| crystal | space group | method | result |
|---|---|---|---|
| monoclinic ordered NiTe$_{0.5}$S$_{1.5}$ | P2$_{1}$, no. 4 | r2SCAN+rVV10 | mean linear thermal expansion coefficient at room temperature within the full quasi-harmonic approximation (r2SCAN) 12.0 10⁻⁶/K; proportion of the positive part of the thermal expansion coefficient α at room temperature cancelled by phonons with Grüneisen parameter γ < 0, from r2SCAN with van der Waals corrections 1 % |
| Lu3Au3Sb4 | I-43d | r²SCAN | mean linear thermal expansion coefficient at room temperature within the full quasi-harmonic approximation (r2SCAN) 15.5 10⁻⁶/K; r²SCAN fraction of the positive part of CTE(300 K) compensated by modes with γ$_{i}$ < 0 0.00 % |
| orthorhombic MnCo$_{2}$B$_{4}$ | Immm, no. 71 | r²SCAN | mean linear thermal expansion coefficient at room temperature within the full quasi-harmonic approximation (r2SCAN) 7.8 10⁻⁶/K; r²SCAN fraction of the positive part of CTE(300 K) compensated by modes with γ$_{i}$ < 0 0.00 % |
| hexagonal LaNiAsO$_{6}$ | P6$_{3}$22, no. 182 | r²SCAN | mean linear thermal expansion coefficient at room temperature within the full quasi-harmonic approximation (r2SCAN) 4.4 10⁻⁶/K; lowest linear thermal expansion coefficient in any direction at room temperature (r2SCAN) 1.4 10⁻⁶/K; highest linear thermal expansivity over all directions at room temperature from r2SCAN 5.7 10⁻⁶/K |